Computed values

lithium cobalt iron oxide (Li3Co3FeO8) (C2/m, #12) by r2SCAN+U → computed bandgap energy 1.46 eV
silver manganese telluride (AgMnTe4) (C2/m, #12) by HSE06 → computed bandgap energy 0.00 eV